DFT results

- NaGaTe2 (I-42d), I substituting for Te, 1 in 16: DD-RSH-CAM calculated maximum bandgap in the neighbourhood of the Fermi energy 1.466 eV, calculated highest occupied to lowest unoccupied eigenvalue gap 0.774 eV, total spin moment ms of the cell 1 Bohr magnetons, max. atomic spin moment ms 0.129 Bohr magnetons
- Ti2NbAl3 (Cmmm, no. 65), (100) surface plane, t_film = 9.9 Å: DFT (r2SCAN) DOS within ~0.2 eV of EF 0.714 states/eV per atom